## ScNbSe4 (space group P-6m2), +1.2% isotropic strain within the (0001) plane
optB86b-vdW results
calculated energy band gap: 0.0 eV